Calculated properties

| Crystal | Case | Theory | Remark | Result |
|---|---|---|---|---|
| c-diindium trioxide | tantalum on the indium site (Ta_In), charge +2, on the In site with 6 O at 2.13 to 2.23 Å, atom: In with 6 O at 2.15 to 2.31 Å, 3.4 Å from the defect | r2SCAN | - | QTAIM atomic charge of In in the ground state 1.94 e; shift in the QTAIM atomic charge of In from its value in the defect-free crystal 0.00 e |
| clean surface of InGaZnO4 in the amorphous phase | surface In atom (bonded to 3 O, and to C of the adsorbate; 0.5 Å below the adsorbate-free surface's top heavy atom) beside reacted MgCp2 (split into C5H5Mg (on O and Zn) and C5H5 (on In)), coverage = 0.86/nm2 | r2SCAN on r2SCAN+rVV10 geometries | one small patch, and a learned potential made the glass; other products may be lower | atoms-in-molecules (AIM) charge on In in the ground state 1.62 e; Bader charge of In with the core hole (hole charge included) 1.97 e |